At the LDA level, Cd4SnSiO8 in P2/m (remark: doubtful: it includes the strain energy of another functional's geometry) shows a ΔE_mix vs. Pbam Cd2SnO4 and Pbam Cd2SiO4 of 25.47 meV per atom.